Relaxed structures from a DFT study of the reaction MoI4* → MoI3* + I* on Si-terminated Mo3Si(110) precovered with 3.7 N(CH3)2 per nm²

They can include metastable forms and reference structures, such as a clean host or a free molecule. Learned potentials proposed many of the starting structures, and made any amorphous part.

A slab (C10H30Mo48N5Si24), relaxed in rev-vdW-DF2 with the first 32 atoms held:
117
Lattice="11.9807 0 0 -3.9936 11.2955 0 0 0 25" pbc="T T F"
Si 5.99 0 6
Si 9.984 1.412 6
Si 1.997 2.824 6
Si 5.99 4.236 6
Si -1.997 5.648 6
Si 1.997 7.06 6
Si 5.99 8.472 6
Si -1.997 9.884 6
Mo 0.499 0.706 6.865
Mo 3.494 0.706 6.865
Mo -0.499 3.53 6.865
Mo 8.486 3.53 6.865
Mo 4.493 6.354 6.865
Mo 7.488 6.354 6.865
Mo 0.499 9.178 6.865
Mo 3.494 9.178 6.865
Mo 7.987 0.706 7.729
Mo 5.99 2.118 7.729
Mo 3.994 3.53 7.729
Mo 1.997 4.942 7.729
Mo 0 6.354 7.729
Mo -1.997 7.766 7.729
Mo 7.987 9.178 7.729
Mo 5.99 10.589 7.729
Mo 1.498 2.118 8.594
Mo 10.483 2.118 8.594
Mo 6.489 4.942 8.594
Mo 9.485 4.942 8.594
Mo 2.496 7.766 8.594
Mo 5.491 7.766 8.594
Mo -1.498 10.589 8.594
Mo 1.498 10.589 8.594
Si 0.003 0.011 9.441
Si 3.993 1.412 9.42
Si 4.021 5.664 9.432
Si -0.004 8.472 9.424
Si 4.011 9.885 9.45
Si 7.982 2.82 9.457
Si -0.022 4.218 9.451
Si 7.99 7.06 9.45
Mo 6.536 0.758 10.326
Mo 5.439 3.439 10.348
Mo 2.552 3.629 10.279
Mo 1.445 6.265 10.299
Mo -1.454 6.419 10.341
Mo -2.554 9.122 10.327
Mo 6.571 9.253 10.313
Mo 9.452 0.663 10.355
Mo 2.001 0.729 11.105
Mo 7.973 4.916 11.137
Mo 1.999 9.174 11.115
Mo -0.003 10.591 11.149
Mo -0.016 2.125 11.165
Mo 9.956 3.495 11.201
Mo 6.002 6.371 11.165
Mo 4.006 7.776 11.15
Mo -0.407 7.897 12.005
Mo 4.378 1.949 12.051
Mo 7.478 2.101 12.128
Mo 0.444 4.933 12.105
Mo 3.551 5.013 12.076
Mo 8.444 7.66 12.093
Mo 4.488 10.566 12.076
Mo 7.588 10.762 12.101
Si 2.032 2.95 12.629
Si 5.965 4.247 12.702
Si 9.956 5.643 12.733
Si 1.963 7.008 12.675
Si 6.069 8.579 12.675
Si -2.027 9.839 12.741
Si 2.02 11.227 12.821
Si 9.984 1.399 12.953
N 6.419 3.084 14.066
N -3.06 10.544 14.12
H 2.078 1.028 14.195
H 4.368 2.353 14.174
N 9.317 6.572 14.202
H -0.814 3.644 14.376
H 7.4 5.719 14.425
H -0.751 7.46 14.52
N 1.914 10.696 14.521
H 8.381 3.66 14.552
H 3.928 10.068 14.553
N 10.288 1.759 14.685
H 8.111 8.686 14.664
C 1.363 0.473 14.814
C 5.282 2.506 14.8
H -0.13 11.092 14.755
H 2.755 8.767 14.866
H 0.496 1.117 15.001
C 7.503 3.224 15.037
C 8.185 6.172 15.042
H 0.312 9.385 15.007
C 2.962 9.846 15.045
C -1.596 7.055 15.097
C 8.318 9.656 15.12
H 5.572 1.545 15.245
C 10.842 2.99 15.2
C 0.646 10.434 15.164
H 5.506 11.219 15.333
H 7.759 2.223 15.408
H 7.755 7.054 15.544
H 7.367 10.072 15.479
H 4.937 3.214 15.58
C 9.892 0.861 15.749
H -1.21 6.221 15.714
H 1.847 0.219 15.775
H 10.109 3.548 15.822
H 8.509 5.474 15.832
H -1.971 7.84 15.768
H -0.258 2.804 15.851
H 7.189 3.843 15.898
H -2.99 9.537 15.991
H 3.088 10.001 16.134
H 0.717 10.603 16.257
H 10.748 0.622 16.411
H 9.111 1.301 16.404
